{"compound": "reaction Rh(acac)3* + H* → Rh(acac)2* + Hacac* on Rh(111) precovered with 5.1 H per nm²", "system": "1.57 nm² cell, Hacac: acetylacetone (enol), acac: acetylacetonate", "method": "optB88-vdW//rev-vdW-DF2", "remark": "the same calculation in rev-vdW-DF2 missed its lab check on clean surfaces' barriers; the barrier may be too low, as DFT didn't follow the whole path; DFT didn't follow the whole path", "activation barrier from the separately adsorbed reactants [eV]": 1.41}
{"compound": "the reaction Si2H6* + Cl* → SiH3SiH2* + HCl* on Si-terminated CoSi2(111)", "method": "rev-vdW-DF2", "remark": "this method missed its lab check; an adsorbed state has a lower form, perhaps behind a barrier; a lower minimum lies just before the saddle; DFT didn't follow the whole path", "activation barrier from the separately adsorbed reactants [eV]": 0.81}
{"compound": "surface reaction Al(CH3)3* + TiBr4* → Al(CH3)3Br* + TiBr3* on the Al-terminated γ-TiAl(110) surface", "method": "optB88-vdW//rev-vdW-DF2", "remark": "the same calculation in rev-vdW-DF2 missed its lab check; the path may rise further; a much lower path may exist; only an estimate, as no saddle converged", "activation barrier from the separately adsorbed reactants [eV]": 2.45}
{"compound": "the reaction Cu(P(CH3)3)(acac)* + H* → Cu(P(CH3)3)* + Hacac* on Al-terminated θ-CuAl2(001)", "system": "Hacac: acetylacetone (enol), acac: acetylacetonate", "method": "RPBE//rev-vdW-DF2", "remark": "a bond is so stretched that an adsorbate may be little more than its pieces; the barrier may be far too high, as the path may not begin at the reactant's lowest pose; probably too high; only an estimate, as no saddle converged", "activation barrier from the separately adsorbed reactants [eV]": 1.46}
{"compound": "Ru(CH2CHCHCH2)* + O* -> Ru* + CH2CHCHCH2O* on ruthenium(0001)", "method": "rev-vdW-DF2", "remark": "this method missed its lab check", "activation barrier from the separately adsorbed reactants [eV]": 2.10}
{"compound": "the reaction ZrI4* + SiCl3* → ZrI3* + SiCl3I* on Si-terminated ZrSi2(021) (axes c < a < b)", "method": "optB88-vdW//rev-vdW-DF2", "remark": "the same calculation in rev-vdW-DF2 missed its lab check; close to its periodic image, so may depend on the cell's size; the top lies below the separated reactants or products", "activation barrier from the separately adsorbed reactants [eV]": 0.66}
{"compound": "the reaction 2 NH* → NH2* + N* on Mo/N-terminated β-Mo2N(001)", "method": "RPBE//rev-vdW-DF2", "remark": "a much lower path may exist", "activation barrier from the separately adsorbed reactants [eV]": 1.99}
{"compound": "reaction CH2CHCH* + O* → CH2CHC* + OH* on the Ir(211) surface", "method": "optB88-vdW//rev-vdW-DF2", "remark": "the same calculation in rev-vdW-DF2 missed its lab check; a much lower path may exist", "activation barrier from the separately adsorbed reactants [eV]": 2.01}